Computed values

Formula, Case, Theory, Remark, Ground-state Bader charge of C [e]
aminated (001) surface of monoclinic HfO₂ with 3.8 bridging NH₂ and 3.8 bridging OH groups per nm², "C atom (bonded to H, N and C; one of 2 alike) of intact adsorbed pyridine, coverage 0.95 per nm²", r2SCAN on r2SCAN+rVV10 geometries, "the surface is metastable, as it has a lower form", 0.54